Relaxed structures from a DFT study of P on Si's site near the interface of SiO2 on Si0.75Ge0.25(001) strained to Si

They can include metastable forms and reference structures, such as a clean host or a free molecule. Learned potentials proposed many of the starting structures, and made any amorphous part.

A periodic cell (Ge20H6O69PSi112, charge +1), relaxed in r2SCAN:
208
Lattice="10.8886 0 0 0 10.8886 0 0.5327 0.1803 30.2467" pbc="T T T"
O 8.33 2.712 0.245
O 2.818 8.199 0.151
Si 4.415 4.114 0.644
Si 1.662 7.103 0.595
Si 3.939 9.32 0.628
Si 1.295 1.28 0.71
Si 9.152 9.108 0.748
Si 7.255 1.568 0.765
Si 9.449 3.779 0.83
Si 7.46 7.382 0.757
Si 2.817 5.416 1.844
Si 5.586 8.205 1.939
Si 2.835 0.043 1.973
Si 8.33 5.527 1.963
Si 0.103 8.206 1.967
Si 5.692 2.772 2.061
Si 8.296 10.853 2.096
Si 0.048 2.604 2.174
Si 4.22 1.408 3.328
Si 1.502 4.071 3.313
Si 4.207 6.779 3.257
Si 1.475 9.559 3.343
Si 7.008 4.158 3.398
Si 9.704 6.81 3.374
Si 6.854 9.554 3.406
Si 9.614 1.282 3.521
Si 2.877 2.765 4.709
Ge 5.536 5.452 4.741
Si 2.873 8.176 4.652
Si 8.299 8.191 4.708
Si 8.314 2.761 4.782
Ge 0.142 5.412 4.756
Ge 0.126 10.825 4.84
Ge 5.511 10.913 4.79
Ge 1.52 1.401 6.149
Ge 1.535 6.839 6.126
Ge 6.944 6.846 6.143
Si 4.154 9.505 6.139
Ge 6.93 1.416 6.175
Si 4.191 4.085 6.155
Si 9.663 4.066 6.18
Si 9.609 9.482 6.189
Si 5.546 2.763 7.548
Si 8.301 5.436 7.52
Si 2.866 5.453 7.539
Si 5.542 8.2 7.526
Si 11.002 8.158 7.53
Si 2.843 10.88 7.53
Si 8.291 10.892 7.545
Si 11.015 2.731 7.557
Si 4.181 1.389 8.871
Si 9.635 1.377 8.915
Si 1.51 4.076 8.893
Si 6.945 4.091 8.899
Si 4.2 6.838 8.908
Si 9.646 6.798 8.882
Si 1.474 9.521 8.886
Si 6.912 9.542 8.893
Si 8.288 8.168 10.221
Si 2.878 2.748 10.271
Si 8.294 2.752 10.291
Ge 5.564 5.444 10.289
Ge 10.996 5.408 10.271
Si 2.846 8.209 10.275
Ge 5.52 10.917 10.269
Ge 10.991 10.867 10.294
Si 9.588 9.483 11.642
Ge 1.527 1.38 11.679
Ge 6.882 1.425 11.703
Si 4.211 4.078 11.697
Si 9.646 4.07 11.706
Ge 1.507 6.798 11.669
Ge 6.963 6.839 11.697
Si 4.158 9.579 11.684
Si 11.032 2.726 13.049
Si 10.93 8.114 13
Si 5.542 8.244 13.001
Si 8.216 10.832 12.986
Si 2.9 5.442 13.071
Si 8.314 5.432 13.097
Si 2.856 10.921 13.138
Si 5.526 2.79 13.165
Si 9.594 1.3 14.251
Si 1.413 9.441 14.307
Si 1.549 4.062 14.412
Si 4.249 6.899 14.382
Si 6.861 9.546 14.428
Si 6.958 4.138 14.515
Si 9.634 6.808 14.481
Si 4.175 1.438 14.574
Si 10.902 10.769 15.573
Si 8.361 2.652 15.709
Si 2.793 8.188 15.714
Ge 11.053 5.407 15.803
Si 8.251 8.214 15.788
Ge 5.738 5.741 15.856
Ge 5.569 10.931 15.917
Si 3.011 2.99 15.964
O 1.062 0.893 16.319
Si 10.057 3.622 16.992
Si 9.391 9.77 17.04
Si 4.171 4.627 17.116
Si 1.781 6.573 17.075
Si 3.942 9.639 17.116
Si 7.295 1.163 17.165
Si 0.795 2.019 17.454
O 2.301 2.636 17.467
Ge 6.901 7.213 17.487
O 2.972 5.632 17.688
O 8.367 10.891 17.676
H 3.013 10.561 17.827
O 4.995 4.007 18.38
H 9.641 4.006 18.355
O 1 7.248 18.437
O 9.991 8.925 18.424
O 6.807 2.037 18.456
Si 5.32 8.589 18.63
O 11.168 1.222 18.767
Si 6.308 3.428 19.116
O 7.533 4.516 19.146
P 10.593 7.691 19.115
O 9.611 6.503 19.151
Si 7.95 6.073 19.372
O 5.939 9.864 19.481
O 4.742 7.542 19.764
Si 10.908 1.236 20.356
O 10.985 8.106 20.541
O 5.859 3.128 20.619
O 9.325 1.169 20.738
O 0.684 2.576 20.923
O 0.682 10.732 20.911
O 4.647 0.809 21.023
O 7.806 6.365 20.968
Si 5.625 10.419 20.979
O 3.268 2.99 21.234
Si 4.56 7.67 21.378
Si 4.724 2.364 21.477
Si 10.899 9.425 21.57
O 7.024 10.897 21.609
O 1.584 4.951 21.675
O 3.043 7.239 21.733
Si 1.796 3.331 21.819
O 4.903 9.207 21.787
O 9.322 9.667 21.788
Si 8.585 0.233 21.851
O 5.557 6.687 22.172
Si 7.051 6.131 22.411
Si 2.358 6.044 22.59
O 7.02 4.569 22.847
O 0.777 9.054 22.909
O 5.226 2.55 23.003
O 8.797 0.882 23.3
O 1.56 2.78 23.313
O 3.521 5.224 23.353
O 7.744 6.99 23.59
O 1.381 6.667 23.709
Si 6.246 3.512 23.823
H 2.006 3.185 24.066
Si 0.688 8.046 24.181
O 10.047 7.747 24.51
O 7.269 2.56 24.625
Si 8.122 1.189 24.736
O 5.398 4.37 24.902
Si 3.962 5.104 24.9
Si 8.599 7.228 24.951
O 7.187 10.809 25.154
O 1.407 8.714 25.436
O 2.79 4.185 25.549
O 4.068 6.569 25.555
O 8.724 5.817 25.745
O 9.344 1.428 25.761
O 7.966 8.379 25.903
O 5.443 8.832 25.952
H 2.873 10.643 26.136
Si 6.885 9.563 26.161
O 0.768 2.705 26.384
Si 4.545 7.665 26.654
Si 2.162 9.472 26.655
Si 10.17 2.245 26.88
Si 2.046 3.575 26.854
O 9.357 3.614 27.21
Si 8.969 5.193 27.225
O 3.235 8.397 27.265
O 3.111 2.623 27.601
O 5.274 4.17 27.656
O 6.93 10.191 27.658
O 1.634 4.81 27.8
O 5.399 6.848 27.771
O 1.074 9.958 27.751
O 10.181 6.039 27.919
O 5.379 1.461 27.965
O 10.368 1.21 28.115
O 7.598 5.366 28.054
Si 4.571 2.828 28.261
Si 6.017 5.456 28.337
Si 6.155 0.246 28.724
Si 0.582 5.546 28.782
Si 11.035 10.777 28.797
O 9.924 9.766 29.417
O 1.378 6.75 29.508
O 5.097 10.21 29.532
H 7.71 7.33 29.568
O 7.22 0.947 29.707
O 10.921 4.463 29.839
O 4.437 3.118 29.85
O 5.77 5.374 29.943
H 2.35 2.429 29.99
O 1.004 0.339 30.086

A periodic cell (Ge20H6O69PSi112, charge -1), relaxed in r2SCAN:
208
Lattice="10.8886 0 0 0 10.8886 0 0.5327 0.1803 30.2467" pbc="T T T"
O 2.83 8.203 0.147
O 8.336 2.715 0.248
Si 4.425 4.114 0.63
Si 1.675 7.107 0.597
Si 3.953 9.325 0.623
Si 1.294 1.285 0.695
Si 7.263 1.565 0.758
Si 9.451 3.779 0.849
Si 7.471 7.383 0.759
Si 9.166 9.105 0.75
Si 2.831 5.416 1.839
Si 5.597 8.211 1.938
Si 2.841 0.05 1.96
Si 8.335 5.532 1.972
Si 0.117 8.208 1.971
Si 5.7 2.773 2.052
Si 8.308 10.855 2.092
Si 0.057 2.602 2.177
Si 4.226 1.414 3.322
Si 1.513 4.076 3.311
Si 4.218 6.784 3.254
Si 1.488 9.568 3.341
Si 7.011 4.16 3.398
Si 9.715 6.816 3.379
Si 6.867 9.56 3.406
Si 9.623 1.284 3.522
Si 2.888 8.185 4.649
Si 2.89 2.774 4.708
Ge 5.547 5.461 4.744
Si 8.313 8.201 4.713
Ge 5.523 0.035 4.785
Si 8.325 2.769 4.78
Ge 0.157 5.421 4.758
Ge 0.142 10.835 4.84
Ge 1.551 6.853 6.126
Ge 6.959 6.855 6.147
Si 4.169 9.515 6.138
Ge 1.533 1.414 6.152
Ge 6.941 1.427 6.175
Si 4.201 4.096 6.156
Si 9.675 4.074 6.178
Si 9.626 9.498 6.191
Si 5.56 2.777 7.549
Si 8.319 5.446 7.523
Si 2.883 5.47 7.541
Si 0.135 8.179 7.529
Si 5.559 8.213 7.529
Si 2.862 10.893 7.53
Si 8.308 10.909 7.546
Si 0.139 2.747 7.559
Si 4.199 1.402 8.873
Si 9.649 1.397 8.921
Si 1.521 4.099 8.893
Si 6.958 4.103 8.903
Si 9.667 6.821 8.872
Si 4.22 6.853 8.915
Si 1.499 9.539 8.894
Si 6.931 9.559 8.894
Si 8.308 8.184 10.217
Si 2.892 2.769 10.263
Si 8.309 2.773 10.302
Ge 5.585 5.461 10.299
Ge 11.019 5.45 10.269
Si 2.877 8.231 10.288
Ge 5.544 10.936 10.273
Ge 11.009 10.886 10.296
Si 9.614 9.49 11.641
Ge 1.54 1.412 11.675
Ge 6.905 1.434 11.719
Si 4.222 4.09 11.698
Si 9.65 4.132 11.694
Ge 1.538 6.825 11.684
Ge 6.988 6.861 11.702
Si 4.202 9.593 11.703
Si 11.047 2.801 13.01
Si 10.955 8.134 13.015
Si 5.595 8.26 13.033
Si 8.246 10.829 12.99
Si 2.939 5.471 13.084
Si 8.333 5.48 13.125
Si 2.878 10.949 13.123
Si 5.54 2.81 13.168
Si 9.605 1.382 14.179
Si 1.441 9.486 14.298
Si 1.541 4.121 14.404
Si 4.306 6.907 14.413
Si 6.94 4.189 14.521
Si 9.66 6.855 14.525
Si 6.949 9.52 14.479
Si 4.187 1.449 14.572
Si 10.916 10.88 15.483
Si 8.331 2.669 15.654
Si 2.812 8.194 15.692
Ge 11.058 5.44 15.844
Si 3.011 3.038 15.921
Ge 5.812 5.797 15.945
Si 8.348 8.238 15.934
Ge 5.577 10.901 15.883
O 1.105 0.921 16.304
Si 10.015 3.617 16.935
Si 9.518 9.929 17.043
Si 7.253 1.179 17.12
Si 4.156 4.669 17.102
Si 1.766 6.655 17.122
Si 4.051 9.537 17.125
Si 0.793 2.069 17.415
O 2.292 2.712 17.415
O 8.385 10.985 17.626
O 2.974 5.682 17.658
Ge 7.188 7.055 17.663
H 3.156 10.452 17.892
H 9.536 3.923 18.291
O 10.51 9.49 18.293
O 6.616 1.948 18.404
O 4.848 3.942 18.378
O 1.094 7.441 18.387
Si 5.478 8.467 18.635
O 11.201 1.357 18.779
P 10.532 7.95 18.934
Si 6.133 3.318 19.129
O 7.355 4.332 19.232
O 9.793 5.532 19.497
Si 8.254 5.671 19.545
O 5.953 9.811 19.495
O 4.806 7.471 19.771
Si 10.828 1.335 20.341
O 11.085 8.31 20.423
O 5.636 2.977 20.611
O 9.228 1.204 20.656
O 0.483 2.699 20.971
O 7.736 6.245 21.01
Si 5.612 10.352 20.987
O 0.639 10.911 21
O 4.528 0.657 21.089
O 3.083 2.81 21.363
Si 4.596 7.596 21.374
Si 4.561 2.219 21.524
Si 10.897 9.504 21.496
O 1.594 4.983 21.611
O 6.974 10.937 21.616
O 3.054 7.255 21.722
Si 8.548 0.263 21.796
Si 1.64 3.371 21.848
O 4.998 9.105 21.825
O 9.304 9.718 21.754
O 5.497 6.569 22.226
Si 7.003 6.016 22.415
Si 2.324 6.072 22.539
O 6.953 4.449 22.864
O 0.726 9.126 22.887
O 5.122 2.443 23.036
O 8.766 0.932 23.253
O 1.313 2.953 23.377
O 3.441 5.218 23.351
O 7.66 6.872 23.638
O 1.337 6.703 23.652
Si 6.153 3.416 23.823
H 1.839 3.328 24.089
Si 0.626 8.077 24.102
O 9.985 7.756 24.445
Si 8.108 1.169 24.7
O 7.166 2.481 24.67
O 5.314 4.3 24.898
Si 3.917 5.096 24.873
Si 8.576 7.178 24.925
O 7.242 10.74 25.134
O 1.323 8.692 25.416
O 4.079 6.556 25.535
O 2.736 4.218 25.57
O 9.328 1.445 25.731
O 8.785 5.784 25.744
O 7.942 8.299 25.927
O 5.434 8.835 25.961
H 2.83 10.613 26.069
Si 6.901 9.522 26.15
O 0.757 2.694 26.421
Si 4.528 7.657 26.629
Si 2.119 9.446 26.599
Si 10.147 2.232 26.87
Si 2.038 3.569 26.866
O 9.345 3.599 27.245
Si 8.979 5.183 27.228
O 3.202 8.382 27.219
O 3.126 2.616 27.586
O 6.946 10.179 27.644
O 5.294 4.162 27.651
O 1.072 9.954 27.734
O 1.644 4.784 27.848
O 5.369 6.846 27.769
O 10.185 6.023 27.946
O 5.392 1.453 27.96
O 7.598 5.391 28.038
O 10.328 1.179 28.097
Si 4.584 2.824 28.246
Si 6.017 5.463 28.321
Si 6.174 0.236 28.707
Si 0.589 5.54 28.803
Si 11.032 10.767 28.777
O 9.938 9.748 29.418
O 1.383 6.756 29.515
O 5.116 10.205 29.525
H 7.725 7.33 29.57
O 7.236 0.941 29.696
O 4.447 3.116 29.837
O 10.935 4.47 29.875
O 5.776 5.375 29.931
H 2.352 2.441 29.984
O 1.004 0.354 30.058

A periodic cell (Ge20H6O69PSi112, charge +1), relaxed in r2SCAN:
208
Lattice="10.8886 0 0 0 10.8886 0 0.5327 0.1803 30.2467" pbc="T T T"
O 2.816 8.208 0.145
O 8.324 2.722 0.242
Si 4.431 4.114 0.641
Si 1.662 7.108 0.589
Si 3.941 9.328 0.621
Si 1.301 1.293 0.701
Si 9.163 9.119 0.748
Si 7.258 1.571 0.765
Si 9.445 3.786 0.828
Si 7.463 7.396 0.756
Si 2.822 5.422 1.836
Si 5.585 8.217 1.938
Si 2.84 0.057 1.968
Si 8.33 5.54 1.963
Si 0.108 8.215 1.97
Si 5.698 2.779 2.068
Si 8.301 10.863 2.099
Si 0.041 2.606 2.171
Si 4.216 1.424 3.331
Si 1.496 4.084 3.306
Si 4.201 6.794 3.256
Si 1.476 9.578 3.341
Si 7.006 4.175 3.402
Si 9.7 6.827 3.377
Si 6.85 9.57 3.406
Si 9.607 1.298 3.529
Si 2.871 2.786 4.709
Ge 5.531 5.47 4.742
Si 2.868 8.196 4.655
Si 8.293 8.211 4.711
Ge 5.507 0.043 4.793
Si 8.309 2.782 4.79
Ge 0.138 5.429 4.757
Ge 0.128 10.844 4.84
Ge 1.521 6.866 6.131
Ge 6.933 6.87 6.147
Si 4.145 9.53 6.145
Ge 1.51 1.429 6.154
Ge 6.919 1.441 6.182
Si 4.178 4.112 6.157
Si 9.654 4.092 6.188
Si 9.605 9.509 6.188
Si 2.855 5.485 7.543
Si 8.287 5.463 7.529
Si 5.533 8.226 7.532
Si 10.986 8.186 7.538
Si 2.833 10.909 7.537
Si 8.292 10.922 7.543
Si 5.532 2.792 7.554
Si 11.006 2.761 7.564
Si 4.166 1.423 8.881
Si 9.62 1.415 8.925
Si 1.495 4.115 8.901
Si 6.924 4.123 8.911
Si 9.625 6.831 8.894
Si 4.183 6.873 8.917
Si 1.457 9.557 8.893
Si 6.917 9.57 8.886
Ge 5.536 0.065 10.249
Si 8.264 8.196 10.243
Si 2.862 2.793 10.281
Si 8.278 2.793 10.305
Ge 10.977 5.447 10.282
Ge 5.54 5.478 10.304
Si 2.828 8.248 10.283
Ge 10.973 10.906 10.306
Ge 1.502 1.438 11.687
Ge 6.865 1.463 11.713
Si 4.181 4.124 11.724
Si 9.616 4.125 11.723
Ge 1.48 6.842 11.683
Ge 6.923 6.871 11.729
Si 9.567 9.521 11.654
Si 4.177 9.623 11.654
Si 10.919 8.172 13.021
Si 5.487 8.275 13.033
Si 8.189 10.864 12.998
Si 2.917 0.113 13.08
Si 10.993 2.782 13.066
Si 2.859 5.49 13.104
Si 8.282 5.48 13.137
Si 5.513 2.836 13.177
Si 1.501 9.52 14.208
Si 9.554 1.347 14.259
Si 4.185 6.938 14.447
Si 6.808 9.589 14.434
Si 1.502 4.124 14.453
Si 9.59 6.888 14.512
Si 4.154 1.517 14.598
Si 6.919 4.17 14.56
Si 11.091 10.936 15.421
Si 8.317 2.653 15.747
Ge 10.951 5.441 15.846
Si 8.153 8.248 15.809
Si 2.714 8.272 15.769
Ge 5.663 5.755 15.912
Ge 5.516 10.962 15.921
Si 2.965 3.065 16.007
O 1.142 1.165 16.143
O 10.619 10.079 16.732
Si 9.997 3.63 17.037
Si 1.611 6.672 17.14
Si 7.224 1.164 17.191
Si 4.054 4.721 17.2
Si 3.924 9.671 17.162
Si 9.187 9.629 17.292
Si 0.793 2.086 17.45
O 2.282 2.738 17.538
Ge 6.885 7.171 17.514
O 2.831 5.746 17.749
O 8.271 10.895 17.766
H 3.022 10.599 17.901
O 6.652 2.071 18.419
H 9.563 3.968 18.401
O 4.879 4.102 18.466
Si 5.304 8.551 18.641
O 9.666 8.732 18.633
O 11.206 1.21 18.722
P 10.635 7.529 19.003
Si 6.204 3.454 19.132
O 7.462 4.495 19.154
O 9.658 6.299 19.182
Si 7.985 6.021 19.386
O 5.945 9.803 19.499
O 4.689 7.507 19.755
Si 10.944 1.133 20.313
O 11.148 7.966 20.429
O 5.808 3.105 20.637
O 9.362 1.034 20.701
O 0.732 10.612 20.803
O 0.686 2.46 20.951
O 7.822 6.338 20.974
Si 5.66 10.333 21.012
O 4.705 0.736 21.068
O 3.251 2.864 21.291
Si 4.546 7.6 21.377
Si 4.728 2.292 21.514
Si 10.979 9.28 21.457
O 7.083 10.754 21.627
O 1.59 4.852 21.699
O 3.037 7.15 21.74
O 9.401 9.525 21.712
O 4.911 9.126 21.804
Si 8.654 10.972 21.826
Si 1.78 3.229 21.855
O 5.551 6.602 22.138
Si 7.054 6.089 22.403
Si 2.364 5.953 22.606
O 7.048 4.525 22.832
O 0.838 8.944 22.824
O 5.254 2.491 23.027
O 8.875 0.735 23.279
O 1.526 2.706 23.357
O 3.543 5.145 23.358
O 7.705 6.962 23.597
O 1.392 6.583 23.729
Si 6.294 3.46 23.812
H 1.98 3.117 24.101
Si 0.697 7.988 24.13
O 10.042 7.716 24.432
O 7.355 2.503 24.555
Si 8.192 1.125 24.694
O 5.449 4.312 24.902
Si 4.013 5.052 24.9
Si 8.608 7.204 24.927
O 7.23 10.779 25.153
O 1.383 8.683 25.394
O 4.134 6.531 25.523
O 2.84 4.158 25.578
O 9.407 1.396 25.72
O 8.749 5.794 25.722
O 8 8.352 25.901
O 5.474 8.813 25.949
H 2.863 10.606 26.083
Si 6.918 9.538 26.161
O 0.795 2.705 26.386
Si 4.567 7.64 26.628
Si 2.154 9.435 26.608
Si 10.195 2.227 26.855
Si 2.074 3.562 26.873
O 9.362 3.587 27.183
Si 8.984 5.169 27.203
O 3.234 8.359 27.207
O 3.123 2.599 27.629
O 5.283 4.158 27.655
O 1.082 9.929 27.721
O 6.953 10.173 27.657
O 1.662 4.798 27.819
O 5.405 6.834 27.768
O 10.199 6.013 27.897
O 5.406 1.451 27.957
O 7.613 5.354 28.033
O 10.384 1.194 28.094
Si 4.592 2.813 28.266
Si 6.033 5.445 28.328
Si 6.174 0.233 28.717
Si 0.593 5.539 28.778
Si 11.065 10.767 28.773
O 9.954 9.771 29.421
O 1.373 6.754 29.506
O 5.106 10.204 29.522
H 7.713 7.339 29.567
O 7.229 0.935 29.712
O 10.921 4.466 29.841
O 4.47 3.102 29.856
O 5.791 5.365 29.936
O 1.057 0.348 30.04
H 2.359 2.475 30.018

A periodic cell (Ge20H6O69PSi112, net moment 1 μB), relaxed in r2SCAN:
208
Lattice="10.8886 0 0 0 10.8886 0 0.5327 0.1803 30.2467" pbc="T T T"
O 2.832 8.203 0.146
O 8.34 2.713 0.243
Si 4.436 4.109 0.63
Si 1.68 7.102 0.59
Si 3.955 9.324 0.621
Si 1.299 1.289 0.71
Si 9.162 9.105 0.746
Si 7.269 1.562 0.756
Si 9.456 3.782 0.833
Si 7.469 7.381 0.755
Si 2.84 5.417 1.835
Si 5.598 8.21 1.937
Si 2.845 0.046 1.964
Si 8.336 5.529 1.963
Si 0.116 8.204 1.961
Si 5.703 2.765 2.053
Si 8.312 10.852 2.093
Si 0.061 2.615 2.176
Si 4.228 1.409 3.323
Si 1.519 4.081 3.309
Si 4.22 6.783 3.254
Si 1.486 9.562 3.337
Si 7.014 4.157 3.394
Si 9.715 6.812 3.371
Si 6.866 9.558 3.403
Si 9.627 1.286 3.518
Si 2.884 8.181 4.648
Si 2.888 2.77 4.705
Ge 5.547 5.455 4.74
Si 8.311 8.195 4.706
Ge 5.522 0.029 4.784
Si 8.324 2.765 4.778
Ge 0.156 5.42 4.754
Ge 0.139 10.83 4.837
Ge 1.53 1.409 6.148
Ge 1.545 6.847 6.125
Ge 6.956 6.851 6.142
Si 4.166 9.511 6.136
Ge 6.938 1.421 6.172
Si 4.198 4.091 6.153
Si 9.674 4.072 6.174
Si 9.62 9.491 6.186
Si 5.552 2.767 7.545
Si 8.314 5.441 7.518
Si 2.876 5.462 7.538
Si 5.554 8.206 7.525
Si 11.012 8.168 7.527
Si 2.856 10.887 7.527
Si 8.301 10.899 7.542
Si 0.134 2.741 7.556
Si 4.188 1.396 8.875
Si 9.642 1.387 8.913
Si 1.515 4.091 8.894
Si 6.953 4.094 8.892
Si 4.212 6.845 8.907
Si 9.657 6.809 8.878
Si 1.488 9.53 8.881
Si 6.923 9.55 8.893
Si 8.298 8.176 10.221
Si 2.881 2.761 10.271
Si 8.296 2.76 10.292
Ge 5.577 5.449 10.284
Ge 11.008 5.431 10.276
Si 2.858 8.218 10.274
Ge 5.531 10.925 10.271
Ge 11.003 10.878 10.284
Si 9.608 9.492 11.635
Ge 1.524 1.397 11.677
Ge 6.889 1.43 11.712
Si 4.216 4.091 11.695
Si 9.641 4.096 11.696
Ge 1.523 6.819 11.681
Ge 6.972 6.843 11.694
Si 4.171 9.584 11.688
Si 11.018 2.753 13.033
Si 10.948 8.14 13.012
Si 5.553 8.237 13.004
Si 8.238 10.833 12.98
Si 2.917 5.458 13.08
Si 8.322 5.453 13.108
Si 2.861 10.937 13.125
Si 5.525 2.804 13.166
Si 9.583 1.342 14.243
Si 1.423 9.485 14.32
Si 1.53 4.082 14.394
Si 4.265 6.908 14.412
Si 6.907 9.514 14.412
Si 6.945 4.163 14.517
Si 9.65 6.833 14.491
Si 4.17 1.444 14.568
Si 10.895 10.829 15.56
Si 8.33 2.679 15.714
Si 2.799 8.215 15.722
Ge 11.07 5.439 15.81
Si 8.288 8.22 15.834
Ge 5.598 10.906 15.84
Si 2.972 3.007 15.937
Ge 5.766 5.758 15.905
O 1.026 0.945 16.358
Si 10.002 3.682 16.958
Si 9.432 9.819 17.048
Si 7.252 1.146 17.133
Si 4.143 4.628 17.094
Si 1.778 6.621 17.112
Si 4.034 9.625 17.096
O 2.241 2.726 17.442
Si 0.739 2.092 17.476
Ge 7.038 7.133 17.569
O 8.361 10.926 17.644
O 2.981 5.657 17.669
H 3.195 10.624 17.807
O 6.61 1.894 18.433
O 4.862 3.916 18.367
O 0.981 7.261 18.435
O 10.128 9.069 18.364
Si 5.414 8.558 18.626
O 11.18 1.298 18.817
P 0.784 8.833 18.842
Si 6.155 3.297 19.098
O 7.412 4.304 19.087
O 9.655 5.567 19.146
H 10.303 6.283 19.149
Si 8.064 5.765 19.362
O 5.963 9.868 19.476
O 4.774 7.553 19.768
Si 10.879 1.457 20.393
O 0.498 8.57 20.418
O 5.715 3.054 20.616
O 9.293 1.317 20.735
O 0.558 2.881 20.845
O 7.818 6.188 20.928
Si 5.678 10.412 20.98
O 4.607 0.728 21.09
O 0.743 0.228 21.156
O 3.151 2.89 21.333
Si 4.651 7.668 21.384
Si 4.626 2.292 21.523
O 1.681 5.1 21.573
Si 11.051 9.666 21.586
O 7.067 10.956 21.573
O 9.438 9.788 21.736
Si 8.624 0.305 21.823
Si 1.713 3.482 21.792
O 3.121 7.357 21.789
O 5.085 9.164 21.831
O 5.585 6.602 22.145
Si 7.077 6.029 22.367
Si 2.388 6.152 22.569
O 7.011 4.478 22.849
O 5.163 2.509 23.037
O 0.819 9.217 22.975
O 8.796 0.925 23.299
O 1.318 3.039 23.293
O 3.491 5.274 23.364
O 7.767 6.904 23.547
O 1.361 6.754 23.655
Si 6.204 3.466 23.833
H 1.843 3.339 24.043
Si 0.673 8.125 24.157
O 10.021 7.819 24.444
Si 8.114 1.181 24.733
O 7.207 2.519 24.67
O 5.37 4.366 24.894
Si 3.944 5.114 24.896
Si 8.612 7.211 24.894
O 7.209 10.772 25.138
O 2.771 4.192 25.543
O 1.361 8.688 25.488
O 4.056 6.565 25.583
O 8.806 5.817 25.712
O 9.327 1.429 25.772
O 7.934 8.323 25.87
O 5.43 8.833 25.965
Si 6.89 9.535 26.145
H 2.863 10.625 26.112
O 0.775 2.685 26.39
Si 4.537 7.666 26.669
Si 2.152 9.467 26.663
Si 2.052 3.562 26.847
Si 10.168 2.244 26.878
O 9.375 3.624 27.21
Si 8.998 5.206 27.2
O 3.23 8.403 27.283
O 3.136 2.617 27.579
O 5.302 4.164 27.647
O 6.95 10.174 27.643
O 1.643 4.785 27.812
O 5.391 6.849 27.789
O 1.095 9.985 27.776
O 10.201 6.044 27.922
O 5.402 1.454 27.958
O 7.612 5.397 28.003
O 10.359 1.215 28.122
Si 4.592 2.824 28.246
Si 6.037 5.457 28.322
Si 6.179 0.235 28.708
Si 0.597 5.542 28.782
Si 11.032 10.788 28.807
O 9.926 9.763 29.414
O 1.401 6.745 29.502
O 5.12 10.205 29.524
H 7.722 7.329 29.565
O 7.244 0.937 29.694
O 4.447 3.118 29.834
O 10.93 4.47 29.847
O 5.812 5.355 29.931
H 2.355 2.421 29.973
O 0.978 0.353 30.11
